First-principles data

We ran r2SCAN on the silicon-yttrium pair (Si_La–Y_La) in A-type lanthanum sesquioxide (charge +1, C1 but nearly Cs symmetry, local vibrational mode: the highest of 4, mainly a stretch of O-Si) (remark: its lab check passed, but had no case like this) and found that its isotopic shift Δν in the harmonic approximation (³⁰Si relative to ²⁸Si at the Si atom of the defect) is -13.7 cm-1 and its change in harmonic vibrational frequency on ¹⁸O labelling of one ¹⁶O lying 1.64 Å from the Si of the defect is -18.0 cm-1.

When the magnesium-oxygen pair (Mg_Ga–O_As) in zinc-blende gallium monoarsenide (charge 0, Cs symmetry, local vibrational mode: the 4th highest of 4) is calculated with r2SCAN (remark: may lie within the host's longitudinal optical band), the harmonic ¹⁶O → ¹⁸O isotope shift for the defect O atom is -0.9 cm-1.

When the boron-vacancy pair (B_Ga–V_N) in wurtzite gallium mononitride (charge +3, Cs symmetry, local vibrational mode: the 8th highest of 9, in a phonon gap) is calculated with r2SCAN (remark: its lab check passed, but had no case like this), the isotopic shift Δν in the harmonic approximation (¹⁰B relative to ¹¹B at the B atom of the defect) is 4.1 cm-1.

When lithium on the indium site (Li_In) in bixbyite diindium trioxide (charge 0, C2 symmetry, local vibrational mode: the 3rd highest of 3, in a phonon gap) is calculated with r2SCAN (remark: its lab check passed, but had no case like this; may lie within the host's longitudinal optical band), the harmonic isotope shift for ⁷Li → ⁶Li substitution at the defect Li site is 0.7 cm-1 and the harmonic ¹⁶O → ¹⁸O isotope shift for the defect O atom is -2.2 cm-1.

When the carbon-gallium pair (C_Si–Ga_Si) in 4H-carborundum (P6_3mc, #186) (4H polytype, charge -1, Cs symmetry, local vibrational mode: the 3rd highest of 4, in a phonon gap) is calculated with r2SCAN (remark: its lab check passed, but had no case like this), the harmonic isotope shift ν(¹³C) − ν(¹²C) for substitution of the defect C atom is -2.7 cm-1.

When the oxygen-oxygen pair (O_P–O_P) in cubic indium monophosphide (F-43m, #216) (charge +2, C2v symmetry, local vibrational mode: the 5th highest of 6, shared by the defect's O and O, in a phonon gap) is calculated with r2SCAN (remark: its lab check passed, but had no case like this; the structure may be metastable in r2SCAN), the change in harmonic vibrational wavenumber when oxygen-18 replaces both oxygen-16 atoms of the defect is -11.1 cm-1.

We ran r2SCAN on the nitrogen-nitrogen pair (N_S–N_S) in 2H-tungsten(IV) sulfide (P6_3/mmc, #194) (2H polytype, at the measured lattice, charge 0, Cs symmetry, local vibrational mode: the 2nd highest of 8, shared by the defect's N and N) and found that its change in harmonic vibrational wavenumber upon ¹⁵N labeling of both ¹⁴N atoms in the defect is -19.9 cm-1.

We ran r2SCAN on the nitrogen-vacancy pair (N_P–V_P) in zinc-blende gallium monophosphide (charge +3, Cs symmetry, local vibrational mode: the 3rd highest of 3) and found that its ν_harm(¹⁵N) − ν_harm(¹⁴N) for isotopic substitution of the defect N is -11.6 cm-1.

When the sodium-hydrogen pair (Na_Cd–H_i) in zinc-blende cadmium(II) telluride (F-43m, #216) (charge 0, C3v symmetry, local vibrational mode: the highest of 4, mainly a stretch of Te-H) is calculated with r2SCAN, the harmonic frequency shift on replacing the defect's hydrogen with deuterium is -603.9 cm-1 and the ν(H)/ν(D) (harmonic, H → D at the defect) is 1.408.

We ran r2SCAN on the phosphorus-vacancy pair (P_Si–V_Zr) in zircon (ZrSiO4) (charge -1, C1 symmetry, local vibrational mode: the 2nd highest of 3 found about its light atoms, mainly a stretch of Si-O, in a phonon gap) (remark: its lab check passed, but had no case like this) and found that its harmonic ¹⁶O → ¹⁸O isotope shift for the defect O atom is -24.8 cm-1 and its ²⁸Si→³⁰Si isotope shift of the harmonic frequency for one Si atom 1.71 Å from the defect's O is -6.5 cm-1.

We ran r2SCAN on the yttrium-hydrogen pair (Y_Hf–H_i) in HfO2 (hafnium(IV) oxide) (Pca2_1, #29) (charge +1, C1 symmetry, local vibrational mode: the 2nd highest of 2, a bend or wag of H across its bond to O) and found that its change in harmonic vibrational frequency on ¹⁸O labelling of one ¹⁶O lying 0.97 Å from the H of the defect is -2.1 cm-1.

We ran r2SCAN on a vacancy of S next to interstitial H in 2H-MoS2 (P63/mmc) (2H polytype, at the measured lattice, charge +1, C3v symmetry, local vibrational mode: the 2nd highest of 2, 2-fold degenerate) and found that its harmonic frequency shift on replacing the defect's hydrogen with deuterium is -224.3 cm-1 and its ν(H)/ν(D) (harmonic, H → D at the defect) is 1.405.

We ran r2SCAN on the boron-scandium pair (B_Mg–Sc_Mg) in MgO (magnesium monoxide) (Fm-3m, #225) (charge 0, C1 symmetry, local vibrational mode: the highest of 2) (remark: its lab check passed, but had no case like this) and found that its isotopic shift Δν in the harmonic approximation (¹⁰B relative to ¹¹B at the B atom of the defect) is 26.7 cm-1 and its change in harmonic vibrational frequency on ¹⁸O labelling of one ¹⁶O lying 1.47 Å from the B of the defect is -12.9 cm-1.

When Si on Al's site next to Si on Al's site in zinc-blende AlAs (F-43m) (charge 0, Cs symmetry, local vibrational mode: the 3rd highest of 6 found about its light atoms, mostly of atoms other than the defect's Si and Si, in a phonon gap) is calculated with r2SCAN (remark: its lab check passed, but had no case like this; the defect has a further local mode, which wasn't calculated), the harmonic frequency shift Δω of the defect with a ³⁰Si–³⁰Si pair relative to ²⁸Si–²⁸Si is -0.9 cm-1.

We ran r2SCAN on the beryllium-lithium pair (Be_Ga–Li_i) in monoclinic gallium sesquioxide (charge 0, at a 4-fold site of Ga, Cs symmetry, local vibrational mode: the 2nd highest of 2, shared by the defect's Li and Be) (remark: its lab check passed, but had no case like this) and found that its harmonic isotope shift for ⁷Li → ⁶Li substitution at the defect Li site is 25.1 cm-1.

When the boron-titanium pair (B_Si–Ti_Hf) in hafnon (hafnium(IV) silicate) (charge -1, C2v symmetry, local vibrational mode: the 3rd highest of 4, in a phonon gap) is calculated with r2SCAN (remark: its lab check passed, but had no case like this), the isotopic shift Δν in the harmonic approximation (¹⁰B relative to ¹¹B at the B atom of the defect) is 24.3 cm-1.

We ran r2SCAN on the silicon-silicon pair (Si_Y–Si_Y) in cubic yttrium sesquioxide (charge +2, C1 symmetry, local vibrational mode: the 4th highest of 8) (remark: its lab check passed, but had no case like this) and found that its harmonic frequency shift Δω of the defect with a ³⁰Si–³⁰Si pair relative to ²⁸Si–²⁸Si is -11.3 cm-1.

When the nitrogen-sulfur pair (N_O–S_O) in wurtzite zinc monoxide (charge +2, C1 symmetry, local vibrational mode: the 3rd highest of 4, mainly a stretch of Zn-S, in a phonon gap) is calculated with r2SCAN (remark: its lab check passed, but had no case like this), the ν_harm(¹⁵N) − ν_harm(¹⁴N) for isotopic substitution of the defect N is -1.3 cm-1 and the harmonic isotope shift for ³²S → ³⁴S at the S atom of the defect is -6.0 cm-1.

We ran r2SCAN on N on O's site next to P on Ge's site in alpha-quartz GeO2 (P3121) (charge 0, C1 symmetry, local vibrational mode: the highest of 7, shared by the defect's P and N) (remark: its lab check passed, but had no case like this) and found that its ν_harm(¹⁵N) − ν_harm(¹⁴N) for isotopic substitution of the defect N is -31.9 cm-1.

When the carbon-germanium pair (C_O–Ge_Zr) in m-zirconium(IV) oxide (charge +2, at a 3-fold site of O, C1 symmetry, local vibrational mode: the highest of 2, mainly a stretch of O-C) is calculated with r2SCAN (remark: its lab check passed, but had no case like this), the harmonic isotope shift ν(¹³C) − ν(¹²C) for substitution of the defect C atom is -36.9 cm-1 and the change in harmonic vibrational frequency on ¹⁸O labelling of one ¹⁶O lying 1.27 Å from the C of the defect is -20.9 cm-1.